Task: estimate the HSE06-D3(BJ)//r²SCAN+rVV10 result for the reaction PH3(g) + H* → PH2* + H2(g) (exchange with a surface group; the two bonds swap partners) at a surface Si atom on Si(001)-(2×1):H at an in-plane strain of −3.0% (in-plane supercell area 2.22 nm²) (remark: not checked against measurements).
Answer: adsorption energy before reaction (negative if bound) -0.27 eV, reaction energy from separated reactants to separated products -0.36 eV, product-complex energy relative to the separated reactants (products adsorbed, not yet desorbed) -0.39 eV and energy cost of desorbing the gaseous product from the surface 0.03 eV